Crystal; Symmetry; Method; Real part of the dielectric function at 633 nm; Imaginary part of the relative permittivity at 633 nm
trigonal Au7Pd2; P-31m; r2SCAN meta-GGA; -9.4; 13
hexagonal NiNdP; P63/mmc; r2SCAN meta-GGA; 1.3; 11
ScMoGa; Imma; r2SCAN meta-GGA; 1.9; 21
Hf2FeCo; P4/mmm; r2SCAN meta-GGA; 11; 18
SrNiZn2Ga; Imm2; r2SCAN meta-GGA; -6.7; 16
tetragonal Ru2GdSi2; I4/mmm; r2SCAN meta-GGA; 4.8; 16
orthorhombic CoHfB3; Cmcm; r2SCAN meta-GGA; 7.4; 20
Ba2AgZn6Ga; C2/m; r2SCAN meta-GGA; -6.8; 17
tetragonal Ni4LaGe2; I4/mcm; r2SCAN meta-GGA; -1.1; 17
tetragonal Ni4MgLa2Ge3; P-4m2; r2SCAN meta-GGA; -1.0; 16
orthorhombic Ru2V3Nb; Cmmm; r2SCAN meta-GGA; -0.97; 39
monoclinic ZnPt5Mg6; P2/m; r2SCAN meta-GGA; -12; 18
orthorhombic ZrRh2Si; Cmcm; r2SCAN meta-GGA; 6.0; 25
Ca3PdGa3Si2; P-62m; r2SCAN meta-GGA; 6.1; 26
Fe3Rh4Ge; P4/mmm; r2SCAN meta-GGA; 1.3; 36
Sr2AuZn; P21/m; r2SCAN meta-GGA; -8.7; 6.8
rhombohedral Sc8PTe3S3; R-3m; r2SCAN meta-GGA; 2.2; 11
MgAgZn4; F-43m; r2SCAN meta-GGA; -9.7; 45
orthorhombic IrRuGe2; Pmc21; r2SCAN meta-GGA; 15; 15
PtInTeO6; P42nm; r2SCAN meta-GGA; 4.5; 2.4
Ca2Y2Zn3; R-3m; r2SCAN meta-GGA; -2.4; 9.5
tetragonal Ni4DyP2; P42/mnm; r2SCAN meta-GGA; -3.1; 14
rhombohedral ordered HgTe0.8Se0.2; R3m; r2SCAN+rVV10; 12; 12
Sr2Au5Ge; I4mm; r2SCAN meta-GGA; -6.2; 14